* antipolar orthorhombic (Pbca) Hf0.5Zr0.5O2 with S on 6.25% of the anion sites, stress-free, one quasi-random Hf16Zr16O60S4 cell: LDA (remark: not checked against measurements) pseudocubic lattice parameter, shortest axis 5.033 Å, intermediate-length cell edge in the pseudocubic setting 5.051 Å, largest of the three pseudocubic cell lengths 5.265 Å
* antipolar orthorhombic (Pbca) HfO2 with La on 12.5% of the cation sites and compensating vacancies on 3.12% of the O sites, with the dopants filling adjacent cation planes in turn, normal to the polar phase's a axis, stress-free, Hf28La4O62 cell: r2SCAN (remark: not checked against measurements) pseudocubic lattice parameter, shortest axis 5.077 Å, intermediate-length cell edge in the pseudocubic setting 5.138 Å, largest of the three pseudocubic cell lengths 5.312 Å
* antipolar Pbca phase of ZrO2 with Y substituted on 12.5% of the cation sites and 3.12% of the O sites vacant for charge compensation, clamped to the polar phase's (001) plane at 0% biaxial strain, in its own lowest orientation, one quasi-random Zr28Y4O62 cell: LDA (remark: not checked against measurements) pseudocubic lattice parameter, shortest axis 5.050 Å, intermediate-length cell edge in the pseudocubic setting 5.056 Å, largest of the three pseudocubic cell lengths 5.220 Å
* tetragonal P42/nmc Hf0.5Zr0.5O2 co-doped with La on 3.12% of cation sites and H on 1.56% of anion sites, stress-free, one quasi-random Zr16Hf15LaO63H cell: r2SCAN+rVV10 (remark: not checked against measurements) pseudocubic lattice parameter, shortest axis 5.084 Å, intermediate-length cell edge in the pseudocubic setting 5.092 Å, largest of the three pseudocubic cell lengths 5.202 Å
* polar orthorhombic (Pca21) Hf0.5Zr0.5O2 with Ba on 3.12% of the cation sites and compensating vacancies on 1.56% of the O sites, clamped to the polar phase's (001) plane at -1% biaxial strain, in its own lowest orientation, one quasi-random Zr16Hf15BaO63 cell: r2SCAN (remark: not checked against measurements) pseudocubic lattice parameter, shortest axis 5.004 Å, intermediate-length cell edge in the pseudocubic setting 5.138 Å, largest of the three pseudocubic cell lengths 5.235 Å
* m-ZrO2 (P21/c) with 1.56% N and 1.56% Cl on the anion sublattice, stress-free, Zr32O62NCl cell: PBEsol (remark: not checked against measurements) pseudocubic lattice parameter, shortest axis 5.140 Å, intermediate-length cell edge in the pseudocubic setting 5.238 Å, largest of the three pseudocubic cell lengths 5.282 Å
* Al/W co-substituted HfO2 (monoclinic, P21/c) with cation fractions of 12.5% and 6.25%, respectively, stress-free, one quasi-random Hf26Al4W2O64 cell: r2SCAN+rVV10 (remark: not checked against measurements) pseudocubic lattice parameter, shortest axis 5.054 Å, intermediate-length cell edge in the pseudocubic setting 5.076 Å, largest of the three pseudocubic cell lengths 5.293 Å
* polar orthorhombic (Pca21) Hf0.5Zr0.5O2 with Sr on 6.25% of the cation sites and compensating vacancies on 3.12% of the O sites, clamped to the polar phase's (001) plane at -2% biaxial strain, in its own lowest orientation, one quasi-random Hf15Zr15Sr2O62 cell: PBEsol (remark: not checked against measurements) pseudocubic lattice parameter, shortest axis 4.939 Å, intermediate-length cell edge in the pseudocubic setting 5.160 Å, largest of the three pseudocubic cell lengths 5.291 Å
* antipolar orthorhombic (Pbca) Hf0.5Zr0.5O2 with Mg on 6.25% of the cation sites and compensating vacancies on 3.12% of the O sites, clamped to the polar phase's (111) plane at +2% biaxial strain, in its own lowest orientation, one quasi-random Hf15Zr15Mg2O62 cell: r2SCAN+rVV10 (remark: not checked against measurements) pseudocubic lattice parameter, shortest axis 5.053 Å, intermediate-length cell edge in the pseudocubic setting 5.129 Å, largest of the three pseudocubic cell lengths 5.250 Å
* calcium-doped tetragonal HfO2 (P42/nmc), 3.12% of cation sites, with O vacancies on 1.56% (compensating) plus 3.12% (uncompensated) of O sites, stress-free, one quasi-random Hf31CaO61 cell: r2SCAN+rVV10 (remark: not checked against measurements; the tetragonal cell is distorted, and is tetragonal only on average) pseudocubic lattice parameter, shortest axis 5.056 Å, intermediate-length cell edge in the pseudocubic setting 5.065 Å, largest of the three pseudocubic cell lengths 5.158 Å